{"compound": "double perovskite Ba2NiMoO6", "method": "HSE06", "magnetic moment per atom [Bohr magnetons per atom]": 0.20}
{"compound": "rhombohedral VSi4C5", "space_group": "R3m, no. 160", "system": "in the HfSi4C5 lattice", "method": "r²SCAN", "computed electronic band gap [eV]": 0.00}
{"compound": "triclinic C6H6Ga2F2O4", "space_group": "P-1, no. 2", "method": "HSE06+D3", "computed Eg (direct) [eV]": 4.681}
{"compound": "V2WSi6", "space_group": "C222", "system": "+1% uniaxial strain along [001]", "method": "r2SCAN+SOC", "DOS near EF (about ±0.2 eV) [states/eV per atom]": 0.448, "E_strained − E_unstrained [meV/atom]": 1.783, "σ (uniaxial, tension positive) [GPa]": 4.076}
{"compound": "rhombohedral CsCdN3O6", "space_group": "R3, no. 146", "method": "HSE06@PBE", "computed Eg (direct) [eV]": 4.147}
{"compound": "orthorhombic Ir2PtNi", "space_group": "Pmm2, no. 25", "method": "PBEsol+DMFT", "largest lasting magnetic moment of any d shell in the paramagnetic regime [Bohr magnetons]": 0.173, "maximum short-time (τ = 0) d-shell moment [Bohr magnetons]": 1.051, "mass enhancement m*/m": 1.223}
{"compound": "PtSCl2", "space_group": "P-1", "system": "+1.2% biaxial strain in the (100) plane", "method": "r2SCAN+rVV10", "cell volume per atom [Å3/atom]": 22.9}
{"compound": "rhombohedral Ag2CuAl4", "space_group": "R3m, no. 160", "system": "-3% (0001) biaxial strain", "method": "LDA", "cell volume per atom [Å3/atom]": 14.5}
{"compound": "tetragonal FePd7", "space_group": "I4/mmm, no. 139", "method": "HSEsol", "cell volume per atom [Å3/atom]": 14.2}
{"compound": "triclinic C20H10N2", "space_group": "P-1, no. 2", "method": "r2SCAN+D4", "computed electronic band gap [eV]": 0.99}
{"compound": "orthorhombic ordered Zr0.75Ti0.25Se2", "space_group": "Imm2, no. 44", "method": "HSE06", "formation enthalpy [eV atom⁻¹]": -1.31}
{"compound": "triclinic W2Mo2Ni", "space_group": "P1, no. 1", "system": "+1.5% (001) biaxial strain", "method": "HSE06", "DOS near EF (about ±0.2 eV) [states/eV per atom]": 0.526}